Cu3MnSe2S2 (#35) | r2SCAN | density: 4.693 g/cc | average nearest-neighbour interatomic distance: 2.261 angstrom | lattice parameter along the a axis: 7.622 angstrom | unit-cell parameter b: 7.919 angstrom | c: 5.483 angstrom | ⟨d_NN⟩ (Mn site, 10-fold coordination): 2.555 angstrom
BaBi2Sc2Se7 (R32) | HSE06 | density: 3.963 g/cc | average nearest-neighbour interatomic distance: 2.623 angstrom | lattice parameter along the a axis: 7.174 angstrom | c: 33.78 angstrom | ⟨d_NN⟩ (Se site, 2-fold coordination): 2.590 angstrom
C6ClI2N3O6 (#5) | rVV10 | density: 2.513 g/cc | average nearest-neighbour interatomic distance: 1.416 angstrom | lattice parameter along the a axis: 11.82 angstrom | unit-cell parameter b: 9.422 angstrom | c: 5.945 angstrom | conventional unit-cell parameter β: 94.79 °
Mn5Al2 (#166) | PBEsol (remark: doubtful) | density: 6.871 g/cc | average nearest-neighbour interatomic distance: 2.394 angstrom | lattice parameter along the a axis: 3.991 angstrom | c: 17.27 angstrom | average distance from the Mn site to its first coordination shell: 2.565 angstrom